Computed values

[HSE06-D3(BJ)//r²SCAN+rVV10] otherwise H-covered Si(001)-2×1, reaction SnH4(g) → SnH3* + H* (dissociative adsorption) at the two atoms of one dimer (bare Ge and bare Ge), 2.36 nm² cell (remark: r2SCAN+rVV10 missed its lab check on barriers): forward reaction barrier from the adsorbed state = 0.14 eV, saddle-point energy relative to the separated reactants = -0.47 eV, reverse activation energy = 1.85 eV
[PBEsol ΔSCF on r²SCAN+rVV10 geometries] bare (110) face of RuAl, O atom (in C6H15O3Si; bonded to C and Si) of reacted Si(OEt)4 (split into C6H15O3Si (on Al and Ru) and C2H5O (on Al and Ru)), coverage 1.00 per nm² (remark: its lab check passed, but had no case like this; other products may be lower; the hole is probably overscreened in this small cell): O 1s binding energy (referenced to the Fermi level, calibrated to one measured line) = 532.16 eV
[DD-r²SCAN] beta-N4Si3, Pb_Si, net spin 0 μB at charge 0 and 1 μB at charge -1 (remark: one charge is never the lowest (negative U)): E(0/-) - E_VBM = 4.55 eV, E_CBM - E(0/-) = 2.40 eV
[ωB97X-D3(BJ)] product complex of the gas-phase ligand exchange TiCpCl3 + BH3 → TiHCpCl2 + BH2Cl, singlet: B-Cl bond distance (bond that forms during the reaction) = 1.81 angstrom, Mayer bond order of the new B–Cl bond made by the reaction = 1.12
[HSE06] monoclinic indium gallium zinc oxide InGaZnO4 [P2/m], (Hf_In + Li_Zn) complex, with its cations ordered, in its lowest form at each charge (remark: not checked against measurements): defect relaxation volume for q = 0 = -4.0 Å3, strain derivative of the formation energy in charge state 0 under tensile biaxial strain in the (001) plane = 3 meV/%, strain derivative of the defect formation energy under uniaxial tension along [100], charge state 0 = -13 meV/%
[HSE06] alpha-Ge, Pt_i, with the pure elements as reservoirs (remark: an unsure finite-size correction; a lower state may be missing; a hybrid suits this metal reservoir poorly; not checked against measurements): defect formation enthalpy with the Fermi energy at midgap = 1.46 eV, stable charge state q at midgap EF = 0.00 e, defect formation energy at the valence band maximum (q = 0) = 1.46 eV
[ωB97M-V/SMD//B3LYP-D4] first transition state in the aqueous cleavage of the Si-O bond of Si(C3H7)(OH)2-OSiH3 (a cluster model of a low-k film or a silane's monolayer) by HF with H3O⁺, 3 further explicit waters, etchant at 1 mol/L, its parts already together, associative path; at this point: Si-F forms and 3 H transfers: bond order (Wiberg) of the Si–O linkage to the departing fragment = 0.76, central Si atomic charge (IAO) = 1.81 e, IAO partial charge of the leaving oxygen atom = -1.00 e, Wiberg index for the partially formed Si-F bond = 0.17
[r²SCAN molecular dynamics] bare W(100) surface, one impact of a neutral 15 eV He atom, incident along the normal, on a line that passes 0.93 Å from W at the top and 1.44 Å from W 1.5 Å below the top, slab at 0 K (remark: one trajectory, not a mean): depth of the lowest point of the He trajectory below the topmost target atom (negative above it) = 0.45 angstrom, nearest approach of the impinging particle to any tungsten atom = 1.21 angstrom, highest single-atom tungsten recoil energy in the target = 0.53 eV
[LC-ωPBE-D3(BJ)/SMD//B3LYP-D4] HF-mediated Si–N bond cleavage in the Si(NH2)3-N(SiH3)2 cluster model of SiN_x in water, 3 further explicit waters, etchant at 1 mol/L, associative path (remark: this method missed its lab check; the change with temperature is unreliable; probably overstates the barrier, as another protonated group would leave first; ωB97M-V's Si-N barriers are far below those from measured etch rates): log10 of the pseudo-first-order Eyring rate constant per bond in s⁻¹ at 80 °C and 1 mol/L etchant = 1.5
[HSE06] an O vacancy in amorphous In-Zn oxide (In:Zn = 1:1), 162-atom sample no. 7 (remark: a learned potential made the glass; not checked against measurements; the RPA puts such levels lower in energy): Ec − E(+2/0), lowest-energy site for each charge state = -0.48 eV
[ωB97X-D3(BJ)] gaseous YBr2⁺, singlet, cation of: yttrium dibromide: harmonic vibrational wavenumber (mode 1 of 3, in increasing order) = 58 cm^-1, harmonic vibrational wavenumber (mode 2 of 3, in increasing order) = 308 cm^-1, harmonic vibrational wavenumber (mode 3 of 3, in increasing order) = 347 cm^-1
[r²SCAN+rVV10] Ru(0001), with a quarter layer of O in hcp hollows (2×2), C atom (bonded to 2 H, O and C) of intact adsorbed EtOH, coverage 0.99 per nm²: interatomic distance between bonded C and H atoms = 1.09 angstrom, interatomic distance between bonded C and O atoms = 1.45 angstrom, bonded C–C distance = 1.51 angstrom, z coordinate relative to the highest non-hydrogen atom of the slab without adsorbate = 2.1 angstrom